At the AM05 level, orthorhombic HfSiTa in #69 shows a calculated E$_{gap}$ of 0.00 eV.
At the HISS level, BaLaNO in Pca21 shows a calculated E$_{gap}$ of 2.40 eV.
At the PBEsol level, tetragonal Ba$_3$O$_6$Ti$_2$ in #139 shows a calculated E$_{gap}$ of 0.00 eV.
Experiment gives bulk CeSb (Fm-3m) a band gap of 0 eV (a metal, no gap). At the PBEsol level, B1 CeSb(110) surface (6.6 Å film) shows a calculated E$_{gap}$ of 0.00 eV.
At the BEEF-vdW level, the (110) surface of TaNb4Mo5 in P4/mmm (9.0 Å film) shows a calculated E$_{gap}$ of 0.00 eV.
At the LDA level, tetragonal GaIr$_2$W(110) surface in #123 (4.0 Å film) shows a calculated E$_{gap}$ of 0.00 eV.
According to HISS, trigonal RbSTl(11$\bar{2}$0) surface in #156 (10.7 Å film) has a calculated E$_{gap}$ of 2.41 eV.
According to HSE06, monoclinic Bi$_4$Pt$_2$Rh in #12 has a calculated E$_{gap}$ of 0.00 eV.
According to HISS, orthorhombic Cu$_5$PdY$_6$ in #65 has a calculated E$_{gap}$ of 0.00 eV.
At the PBEsol level, monoclinic Co$_4$CuNi$_8$(100) surface in #12 (3.9 Å film) shows a calculated E$_{gap}$ of 0.00 eV.
According to HSE06, a (100)-oriented film of AgHfZn (about 8 Å thick (on the ordered crystal's own axes), with Au for the outermost Ag) has a calculated E$_{gap}$ of 0.00 eV.
According to WC, tetragonal Ag$_5$Au$_4$(110) surface in #139 (6.1 Å film) has a calculated E$_{gap}$ of 0.00 eV.
When CuI (F-43m) is measured, the band gap is 2.95 eV (298 K). According to HSE06, zinc-blende CuI has a calculated E$_{gap}$ of 2.20 eV.
According to HISS, cubic AgAu$_3$Sb$_4$Sn$_4$ in #215 has a calculated E$_{gap}$ of 0.00 eV.
According to vdW-DF-C09, tetragonal Ag$_3$IrY$_4$(110) surface in #123 (7.4 Å film) has a calculated E$_{gap}$ of 0.00 eV.
At the RS-DDH level, tetragonal BaCu$_2$O$_2$ in #141 shows a calculated E$_{gap}$ of 2.80 eV.